tetragonal HfO₄Si (space group I4₁/amd, #141), antisite silicon on the hafnium sublattice complexed with an oxygen vacancy (Si_Hf–V_O), charge -2, atom: Hf with 7 O at 2.03 to 2.34 Å, 2.2 Å from the defect by PBEsol ΔSCF on r2SCAN geometries (remark: such values missed their lab check, which had only other elements; the frozen core may make Hf's shifts 10 to 20% too large) -> ΔE_B(Hf 4f) relative to the perfect crystal -1.17 eV